First-principles data

With LAK on r2SCAN geometries, we obtain for a Zn atom (with a share of the trapped electrons; neighbours O at 1.94, 2.11 and 2.11 Å; nearest metal In at 2.57 Å; 3.01 Å from the defect) at interstitial H (charge -1; as a hydroxyl; nearest metals Ga at 2.4 Å, Zn at 2.5 Å, Ga at 2.7 Å, In at 2.9 Å and Zn at 3.0 Å) in reduced-density amorphous InGaZnO₄ (ρ = 5.53 g cm⁻³) (remark: such values missed their lab check; a learned potential made the glass; metals trap two of the electrons, and in HSE06 such forms are almost never as stable as charge +1; includes a lasting rearrangement of the glass; the sign means little, as η is near 1) a ⁶⁷Zn quadrupolar coupling constant C_Q of -31.8 MHz and a quadrupole asymmetry parameter η of 0.90. Calculations on the reaction O-[C2H6ClSi]* + MoO2Cl2 → O-MoOCl2(O[C2H6ClSi])* at a full inhibitor layer of dichlorodimethylsilane (bound by SiMe2Cl2 + H* → SiC2H6Cl* + HCl; 2.8 per nm²) on non-crystalline SiO₂ with 4.1 surface OH groups per square nanometer (1.45 nm² cell) with r2SCAN+rVV10 (remark: one patch of a glass that a learned potential made; the slab has a lower form) yield a Bader charge on the reacting Si atom in the transition state of 3.04 e and a Bader charge on the reacting Mo atom in the transition state of 2.53 e.